First-principles data

B2GP-PLYP-D3(BJ)//ωB97X-D3(BJ) gives gas-phase dissociative attachment (e + RhH(CO)₂ → CO + RhH(CO)⁻) (remark: not checked against measurements) a thermochemical threshold energy at 0 K of 0.37 eV. PBE0-D3(BJ)//ωB97X-D3(BJ) gives the gas-phase dissociative electron attachment e⁻ + Mo(dmae) → Mo + dmae⁻ (dmae: 2-dimethylaminoethoxo) (remark: not checked against measurements) a thermochemical threshold energy at 0 K of 1.51 eV. B2GP-PLYP-D3(BJ)//ωB97X-D3(BJ) gives the gas-phase dissociative ionization e⁻ + CuCl(PMe3) → CuCl + PMe3⁺ + 2 e⁻ (remark: not checked against measurements) a thermochemical threshold energy at 0 K of 10.13 eV. r²SCAN-D4//ωB97X-D3(BJ) gives the gas-phase dissociative ionization e⁻ + TiCl3(NEtMe) → TiCl3 + NEtMe⁺ (rearranged) + 2 e⁻ (remark: not checked against measurements) a thermochemical threshold energy at 0 K of 8.55 eV. CCSD(T)//ωB97X-D3(BJ) gives the gas-phase dissociative ionization e⁻ + SiH2(OH2) → SiH2 + H2O⁺ + 2 e⁻ (remark: not checked against measurements) a thermochemical threshold energy at 0 K of 13.07 eV. PBE0-D3(BJ)//ωB97X-D3(BJ) predicts that the gas-phase dissociative electron attachment e⁻ + Si(iPr)F2 → Si(iPr)F⁻ + F (remark: not checked against measurements) has a thermochemical threshold energy at 0 K of 4.59 eV. B2GP-PLYP-D3(BJ)//ωB97X-D3(BJ) predicts that the gas-phase dissociative ionization e⁻ + Al(Me-amd) → Al⁺ + Me-amd + 2 e⁻ (Me-amd: N,N'-dimethylacetamidinato) (remark: not checked against measurements) has a thermochemical threshold energy at 0 K of 10.33 eV. B2GP-PLYP-D3(BJ)//ωB97X-D3(BJ) gives the gas-phase electron–RuOF₃ collision process yielding the RuOF₂⁺ fragment ion, a neutral F atom and 2 free electrons (remark: not checked against measurements; a ground state's spin is unsure) a thermochemical threshold energy at 0 K of 13.78 eV.